First-principles data

compound  system  theory  remark  ¹⁷O NMR quadrupolar coupling parameter C_Q [MHz]
amorphous InGaZnO₄  O atom (bonded to 1 In and 2 Ga; 3.43 Å from the defect) at an O vacancy (charge +2; the missing O was bonded to 1 In and 2 Ga; nearest metals Ga at 1.9 Å, Ga at 2.2 Å, In at 2.3 Å, Zn at 2.8 Å and Zn at 2.9 Å)  LAK on r2SCAN geometries  such values missed their lab check; a learned potential made the glass  5.10